## BiSF in R3m
HSE06+D3 results
volume: 20.8 Å3/atom